Simulation summary

At the DFT (r2SCAN) level, orthorhombic Ru6 Sc1 Ti5 [Immm, No. 71] shows an average volume of scandium atoms by Bader partitioning of 9.3 Å³, an average volume of titanium atoms by Bader partitioning of 9.3 Å³ and an average volume of ruthenium atoms by Bader partitioning of 20.1 Å³. At the DFT (r2SCAN) level, orthorhombic Co2 La1 Si4 Y1 [Amm2, No. 38] shows a modulus of rigidity of 64.0 GPa, an elastic modulus (E) of 163 GPa, a Poisson's ratio ν of 0.27, a theoretical density of 5.59 g cm⁻³, a bulk modulus (K) of 119 GPa and an A^U of 0.21. According to r²SCAN+rVV10, tetragonal Ag1 Ga1 Se4 Si1 [I-4, No. 82] has a modulus of rigidity of 20.5 GPa, an elastic modulus (E) of 52.8 GPa, a Poisson's ratio ν of 0.29, a theoretical density of 5.11 g cm⁻³, a bulk modulus (K) of 40.9 GPa and an A^U of 1.2. In the lab, Ag1 Ga1 Se4 Si1 (orthorhombic) shows a density of 5.003 g/cm³ (180 K, calculated from X-ray cell). At the r²SCAN+rVV10 shifted to the HSE06 gap level, triclinic Cl8 Cs1 H2 Pa1 [P-1, No. 2] shows a n∞ of 1.74, a high-frequency dielectric constant ε∞ of 3.04, a refractive index n (λ = 589 nm) of 1.78, an optical anisotropy Δn in the long-wavelength limit of 0.052, a refractive-index anisotropy at 589 nm of 0.055 and a V-number of 29. At the DFT (r2SCAN) level, triclinic Mn2 Ni1 Zn9 [P-1, No. 2] shows a Vzz at the Mn nucleus of -2.42 ×10²¹ V/m², a quadrupole asymmetry parameter for manganese of 0.66, an absolute value of the nuclear quadrupole coupling constant of manganese of 19.3 MHz, a maximum manganese nuclear quadrupole resonance (NQR) frequency of 5.41 MHz, a Vzz at the Ni nucleus of -1.48 ×10²¹ V/m² and a quadrupole asymmetry parameter for nickel of 0.46. At the r²SCAN+rVV10 level, monoclinic C11H11Br2N2Sb [P21/m, No. 11] shows a b-axis hole effective mass of 4.3 m₀, a hole mass 14° off the a-axis of 9.9 m₀ and a valence-band hole effective mass at an angle of 14° to the reciprocal axis c* of 25 m₀. At the DFT (r2SCAN) level, Pd2AuAs [Cmcm] shows a bare intraband plasma frequency ħω_p of 4.18 eV, a minimum Drude plasma frequency over polarization directions of 3.68 eV, a −ε1/ε2 at 633 nm of 0.26, an opaque-surface solar absorptance α_sol of 39 %, a VLT (10 nm film) of 28 % and a hyperbolic bandwidth of 0.00 eV. At the r²SCAN+rVV10 shifted to the HSE06 gap level, monoclinic Ce2 Cs3 Pu1 Te6 [C2/m, No. 12] shows a refractive index n for 589 nm light polarised normal to (001) of 2.25, a refractive index for 589 nm light polarised parallel to the b-axis of 2.41 and a principal refractive index at 589 nm (3° from a) of 2.43. At the r²SCAN+rVV10 level, C12H14Br2I4N2Pb [P21/c] shows a convex hull distance ΔE_hull of 166 meV per atom, an atomisation energy per atom of 4.35 eV per atom, a theoretical density of 3.17 g cm⁻³ and a ΔEf with SOC of -0.148 eV per atom. At the r²SCAN+rVV10 level, KCeHg2Br8 [P-1] shows a depth of the opposite-spin VBM below the overall VBM of 1.73 eV and a fully spin-polarised energy range at the bottom of the conduction band of 0.01 eV. At the DFT (r2SCAN) level, Sr4Nb2O9 [Immm] shows a b-axis electron effective mass of 0.60 m₀, a me*[001] of 1.9 m₀ and an electron effective mass along the a axis of 2.0 m₀. According to DFT (r2SCAN), tetragonal Bi1 Cu2 Gd1 O2 Se2 [P4mm, No. 99] has a magnitude of the Gd spin magnetic moment with spin-orbit coupling of 6.83 μ_B. At the DFT (r2SCAN) level, monoclinic Cs3 H1 O8 Se2 [C2/c, No. 15] shows a convex hull distance ΔE_hull of 0.0 meV per atom, an atomisation energy per atom of 3.68 eV per atom and a theoretical density of 4.12 g cm⁻³. According to DFT (r2SCAN), tetragonal Pd4 Se1 [P-421c, No. 114] has a lightness (L*) of 75, a CIELAB a* (+ red, − green) of 4, a CIELAB b* of 3 and a CIE 1976 a,b chroma of 4. According to DFT (r2SCAN), tetragonal Ce1 Pd2 Si2 [I4/mmm, No. 139] has a stiffness matrix element C11 of 197 GPa, a stiffness matrix element C12 of 63.5 GPa, a stiffness matrix element C13 of 104 GPa, a stiffness matrix element C33 of 215 GPa, a stiffness matrix element C44 of 73.1 GPa and a stiffness matrix element C66 of 48.9 GPa. At the DFT (r2SCAN) level, monoclinic Co3 Mg1 Nb2 Sb3 [Cc, No. 9] shows an average volume of magnesium atoms by Bader partitioning of 5.7 Å³, an average volume of niobium atoms by Bader partitioning of 15.1 Å³, an average volume of cobalt atoms by Bader partitioning of 15.4 Å³ and an average volume of antimony atoms by Bader partitioning of 25.0 Å³.